Compound, Space group, Case, Theory, Density of electronic states g(E) within roughly 0.2 eV on either side of the Fermi level [states/eV per atom]
Sc4Pt3Ga, R-3m, "(11-20) surface, 11.6 Å film", PBEsol, 0.614